Calculated properties

Bis(ethylcyclopentadienyl)ruthenium adsorbed on a full inhibitor layer of butylphosphonic acid (bound by BuPO3H2 → PC4H10O3* + ½ H2; 5.9 per nm²), less one molecule per cell, on bare Mo(110) (1.54 nm² cell) was studied in r2SCAN+rVV10 (remark: not checked against measurements; the reference layer relaxed to a lower form), where its ΔE_ads for the molecularly adsorbed state (negative = stable) equals -0.66 eV.

HfCl4 adsorbed on a full inhibitor layer of 1,2-ethanedithiol (bound by ethanedithiol → C2H4* + 2 S* + H2; 2.0 per nm²) on bare tungsten(110) (1.48 nm² supercell) was studied in rev-vdW-DF2//r2SCAN+rVV10 (remark: not checked against measurements; the inhibitors move aside, over an unknown barrier), where its ΔE_ads for the molecularly adsorbed state (negative = stable) equals -0.92 eV.

MoO2Cl2 adsorbed on a full inhibitor layer of tris(dimethylamino)(methyl)silane (bound by SiMe(NMe2)3 + H* → SiC5H15N2* + C2H7N; 1.8 per nm²), less one molecule per cell, on amorphous Al2O3 surface bearing 7.2 OH groups per nm² (1.11 nm² supercell) was studied in HSE06-D3(BJ)//r2SCAN+rVV10 (remark: not checked against measurements; one patch of a glass that a learned potential made; the slab has a lower form), where its ΔE_ads for the molecularly adsorbed state (negative = stable) equals -1.54 eV.

Within r2SCAN+rVV10, tricarbonyl(1,3-cyclohexadiene)ruthenium adsorbed on a full inhibitor layer of acetic acid (bound by AcOH → C2H3O2* + ½ H2; 7.6 per nm²) on bare ruthenium(0001) (1.57 nm² supercell) (remark: not checked against measurements) is found to have a ΔE_ads for the molecularly adsorbed state (negative = stable) of -0.46 eV.